{"formula": "H₂/Mo(110) with 1.7 acac nm⁻² preadsorbed", "case": "1.75 nm² cell, acac: acetylacetonate", "xc": "rev-vdW-DF2", "remark": "the search may have missed a lower arrangement of the layer", "closest H(ads)–Mo(surf) contact [Å]": 1.90, "intra-adsorbate H–H bond length [Å]": 0.88}